Computed values

r²SCAN gives N on O's site near the interface of amorphous HfO2 on amorphous InGaZn4O7 (0.7 Å into the amorphous HfO2 from interface 2, at a site bonded to 3 Hf) (remark: one site in one model; shallow levels aren't counted; the defect moves or rebonds away from this site; includes a wider rearrangement of the stack; a more oxidized form may be more stable; its depth differs with its charge) an equilibrium trap charge state with EF at Ev of a-InGaZn4O7 of 5 e and an equilibrium charge state at EF = EC in a-InGaZn4O7 of 4 e.
HSE06 gives interstitial F near the interface of amorphous Al2O3 on amorphous InGaZn4O7 (7.0 Å into the amorphous InGaZn4O7 from interface 1, bonded to 1 In + 1 Zn at charge +1, bonded to 1 In + 1 Zn at charge -1) (remark: one site in one model; shallow levels aren't counted; a charge that is stable in HSE06 wasn't tried in r2SCAN) an equilibrium trap charge state with EF at Ev of a-InGaZn4O7 of 1 e and an equilibrium charge state at EF = EC in a-InGaZn4O7 of -1 e.